{"compound": "aqueous species Fe(C3H7NO2)(OH)(H2O)4²⁺", "system": "octahedral, sextet, ligand bound by 1 carboxyl O, protonated at amine N; ligand, in any protonation state: β-alaninate", "method": "B3LYP-D4/C-PCM with no outer waters", "Fe–O(carboxyl) distance [Å]": 2.042, "d(Fe–OH) [Å]": 1.840, "shortest Fe–OH2 bond length [Å]": 2.076, "maximum Fe–O(water) bond length [Å]": 2.131}
{"compound": "diamond (C)", "system": "Mo at a substitutional site, charge state +1, 1 unpaired electron, free-carrier scattering neglected", "method": "r2SCAN + T-matrix and Boltzmann transport", "remark": "this method missed its lab check on dopants that give free carriers; leaves out scattering by the defect's spin or reorientation; rough, as its electronic state depends on the k-points", "phonon thermal conductivity at 300 K and a defect density of 1 × 10¹⁷ cm⁻³ [W/m·K]": 2300, "300 K lattice thermal conductivity at a defect density of 1E18 cm-3 [W/m·K]": 2080, "κ_ph (T = 300 K, n_def = 1 × 10¹⁹ cm⁻³) [W/m·K]": 1240, "lattice heat conductivity for 1 × 10²⁰ defects per cubic centimetre at 300 K [W/m·K]": 352}
{"compound": "Sc-doped wurtzite GaN with Sc on 16.7% of cation sites", "system": "(0001) thin film, in-plane biaxial strain 0%, one Ga40Sc8N48 quasirandom supercell, homogeneous ferroelectric switching along the path through the planar h-BN-like configuration", "method": "DFT-PBEsol", "remark": "the same calculation in r2SCAN+rVV10 missed its lab check; real films switch at far lower fields", "theoretical intrinsic coercivity from the steepest slope of the polarization-reversal path, forward [MV/cm]": 33.3, "intrinsic switching field from the maximum slope of the energy path, backward [MV/cm]": 33.6}
{"compound": "single Cr atom on unsupported 1H-phase MoTe2 monolayer with one Mo atom removed", "method": "r2SCAN+rVV10", "remark": "not checked against measurements; leaving the opening costs more", "energy barrier for passing through the monolayer from its lowest-energy site [eV]": 4.47}
{"compound": "the gas-phase ligand exchange SiH2I2 + Zn(C2H5)2 → SiHI2CH2CH3 + ZnH(C2H5)", "method": "transition-state theory with Eckart tunneling on ωB97M-V//ωB97X-D3(BJ)", "remark": "not checked against measurements", "log10 of the high-pressure-limit rate constant (cm³ molecule⁻¹ s⁻¹) at 100 °C": -31.8, "log10 of the high-pressure-limit rate constant (cm³ molecule⁻¹ s⁻¹) at 200 °C": -28.3, "log10 of the high-pressure-limit rate constant (cm³ molecule⁻¹ s⁻¹) at 300 °C": -26.0, "log10 of the high-pressure-limit rate constant (cm³ molecule⁻¹ s⁻¹) at 400 °C": -24.4}
{"compound": "electron-impact ion-pair formation from gas-phase GaH(NH2) yielding GaH⁺ and NH2⁻", "method": "ωB97M-V//ωB97X-D3(BJ)", "remark": "not checked against measurements", "thermochemical threshold at 0 K [eV]": 9.89}
{"compound": "bare β-Si3N4(0001)", "system": "C atom (bonded to 2 H, C and S) of intact adsorbed EtSH, coverage 0.67 per nm²", "method": "HSE06 ΔSCF on r2SCAN+rVV10 geometries", "remark": "its lab check passed, but had no case like this; the surface is metastable, as it has a lower form; at best metastable, as a reacted form is lower", "C 1s XPS binding energy referred to the vacuum level of the surface before adsorption and calibrated to a single measured peak [eV]": 291.51}
{"compound": "a 4-atom Mo cluster on α-cristobalite SiO2(101) with 4.9 single silanols per nm²", "system": "unreacted with the surface", "method": "DFT-PBEsol", "remark": "the same calculation in r2SCAN+rVV10 missed its lab check; may include a change of the surface itself; rests on an intact structure that is metastable against reacting with the surface; the flat form isn't level", "energy of the heaped or upright form less the flat-lying form [eV]": 0.61}
{"compound": "Ir", "space_group": "Fm-3m", "system": "dissolved Co", "method": "DFT (r2SCAN)", "remark": "this method missed its lab check on differences between solutes", "equilibrium activation energy for diffusion by the vacancy mechanism, relative to its most stable site [eV]": 4.05}
{"compound": "amorphous phase of In-Ga-Zn-O with 2:1:2 cation stoichiometry", "system": "Zn atom (bonded to 5 O; to 4 O without the defect; 3.27 Å from the defect) at an O vacancy holding one H (charge -1; as H on metal; the missing O was bonded to 1 In, 1 Ga and 2 Zn; nearest metals Ga at 1.5 Å, In at 1.9 Å, Zn at 2.2 Å, In at 3.0 Å and In at 3.6 Å)", "method": "DFT (r2SCAN)", "remark": "such values missed their lab check; a learned potential made the glass; metals trap two of the electrons, and in HSE06 such forms are almost never as stable as charge +1; the sign means little, as η is near 1", "⁶⁷Zn NMR quadrupolar coupling parameter C_Q [MHz]": 18.5, "quadrupole asymmetry parameter η": 0.96}
{"compound": "AgZr5Sb3", "space_group": "P63/mcm, #193", "system": "r²SCAN geometry", "method": "r2SCAN with spin–orbit coupling", "average Fermi velocity [×10⁵ m/s]": 3.79}
{"compound": "Si", "system": "defect pair of In at a substitutional site and Zn at a substitutional site, charge 0, spin 1/2, about Cs symmetry, nucleus: Si with 4 Si at 2.35 to 2.36 Å, 3.79 Å from the atom with the most spin, mean of 2 alike", "method": "r2SCAN on HSE06 geometries", "remark": "the cell is far too small for this state", "N↑ − N↓ in the atom's Voronoi cell [electrons]": 0.018}